Computed values

2H-LiNbS<sub>2</sub>(11-20) surface in #194, 5.0 Å slab | DFT-PBEsol | mean nearest-neighbour (NN) spacing 2.409 Å | slab thickness between the outermost nuclei 3.646 Å | shortest nearest-neighbor distance 2.335 Å
As2 Nb1(010) surface in #12, 3.4 Å slab | DFT-PBE | mean nearest-neighbour (NN) spacing 2.465 Å | slab thickness between the outermost nuclei 3.473 Å | shortest nearest-neighbor distance 2.441 Å
rhombohedral GeSe in R3m, sheet, 3 layers | rev-vdW-DF2 | mean nearest-neighbour (NN) spacing 2.585 Å | vertical distance between the top and bottom atoms 9.320 Å | average interlayer spacing 3.957 Å
Cl1 F7 I3 Sb1 in #1 | PBE+D3(BJ) | mean nearest-neighbour (NN) spacing 2.050 Å | cell parameter a 6.236 Å | mean Cl NN distance 2.327 Å | mean F NN distance 1.943 Å
Al2 As3 Ga1(11-20) surface in #156, 6.0 Å slab | DFT-r2SCAN | mean nearest-neighbour (NN) spacing 2.437 Å | slab thickness between the outermost nuclei 4.474 Å | shortest nearest-neighbor distance 2.419 Å
In2GaTe2Se in P3m1, (11-20) surface, 8.4 Å film | DFT-r2SCAN | mean nearest-neighbour (NN) spacing 2.760 Å | slab thickness between the outermost nuclei 6.941 Å | shortest nearest-neighbor distance 2.423 Å
Al5 Cu4 Fe1(101) surface in #123, 5.7 Å slab | DFT-PBEsol (remark: doubtful) | mean nearest-neighbour (NN) spacing 2.459 Å | slab thickness between the outermost nuclei 5.280 Å | shortest nearest-neighbor distance 2.341 Å
skippenite (Bi2Se2Te) in R-3m, sheet, 2 layers | PBE+D3(BJ) | mean nearest-neighbour (NN) spacing 2.945 Å | vertical distance between the top and bottom atoms 16.99 Å | average interlayer spacing 9.698 Å
orthorhombic PtSi(100) surface, 11.2 Å slab | DFT-PBEsol | mean nearest-neighbour (NN) spacing 2.389 Å | slab thickness between the outermost nuclei 10.12 Å | shortest nearest-neighbor distance 2.338 Å
Cu3 In1 O2(0001) surface in #166, 13.0 Å slab | DFT-PBEsol | mean nearest-neighbour (NN) spacing 1.931 Å | slab thickness between the outermost nuclei 10.73 Å | shortest nearest-neighbor distance 1.820 Å
Ti3SnSe8 in P-3m1, sheet, 2 layers | PBE+D3(BJ) | mean nearest-neighbour (NN) spacing 2.567 Å | vertical distance between the top and bottom atoms 9.115 Å | average interlayer spacing 5.953 Å
LaMn2Ge2 in I4/mmm, (101) surface, 7.6 Å film | DFT-PBE | mean nearest-neighbour (NN) spacing 2.547 Å | slab thickness between the outermost nuclei 6.510 Å | shortest nearest-neighbor distance 2.389 Å
Co1 Fe1 Ni1(010) surface in #44, 7.0 Å slab | DFT (LDA) | mean nearest-neighbour (NN) spacing 2.393 Å | slab thickness between the outermost nuclei 5.188 Å | shortest nearest-neighbor distance 2.389 Å
Bi1 Cd1 P1 Sn1(11-20) surface in #160, 8.9 Å slab | DFT-PBE | mean nearest-neighbour (NN) spacing 2.621 Å | slab thickness between the outermost nuclei 7.463 Å | shortest nearest-neighbor distance 2.446 Å
Cd1 O5 Se2(001) surface in #15, 10.4 Å slab | DFT-PBEsol | mean nearest-neighbour (NN) spacing 1.770 Å | slab thickness between the outermost nuclei 9.490 Å | shortest nearest-neighbor distance 1.673 Å
Al3 As1 Ga2 P4(010) surface in #8, 3.9 Å slab | DFT-PBEsol | mean nearest-neighbour (NN) spacing 2.304 Å | slab thickness between the outermost nuclei 2.821 Å | shortest nearest-neighbor distance 2.283 Å
In1 N4 Sc3(11-20) surface in #166, 8.0 Å slab | DFT-PBEsol | mean nearest-neighbour (NN) spacing 2.138 Å | slab thickness between the outermost nuclei 6.505 Å | shortest nearest-neighbor distance 2.045 Å
O4 Ti1 V1(100) surface in #113, 6.8 Å slab | DFT-PBEsol | mean nearest-neighbour (NN) spacing 1.819 Å | slab thickness between the outermost nuclei 6.452 Å | shortest nearest-neighbor distance 1.740 Å
TaW in Cmmm, (010) surface, 6.9 Å film | DFT-PBE | mean nearest-neighbour (NN) spacing 2.758 Å | slab thickness between the outermost nuclei 4.674 Å | shortest nearest-neighbor distance 2.723 Å
B31 NiSi(001) surface, 8.3 Å slab | DFT-PBEsol | mean nearest-neighbour (NN) spacing 2.254 Å | slab thickness between the outermost nuclei 6.767 Å | shortest nearest-neighbor distance 2.214 Å
B2 CoAl in Pm-3m, (110) surface, 5.9 Å film | DFT (LDA) | mean nearest-neighbour (NN) spacing 2.388 Å | slab thickness between the outermost nuclei 4.128 Å | shortest nearest-neighbor distance 2.352 Å
β-SbO2 in C2/c, (001) surface, 11.7 Å film | DFT-r2SCAN | mean nearest-neighbour (NN) spacing 1.999 Å | slab thickness between the outermost nuclei 10.89 Å | shortest nearest-neighbor distance 1.946 Å
Li2 Nb1 O6 Ta1 in #148 | DFT-PBE (remark: doubtful: the cell's symmetry or starting geometry may have kept it from a lower structure) | mean nearest-neighbour (NN) spacing 1.998 Å | shortest nearest-neighbor distance 1.996 Å
Hf1 In2 Zr1(010) surface in #11, 4.1 Å slab | DFT-PBEsol | mean nearest-neighbour (NN) spacing 2.875 Å | slab thickness between the outermost nuclei 2.914 Å | shortest nearest-neighbor distance 2.871 Å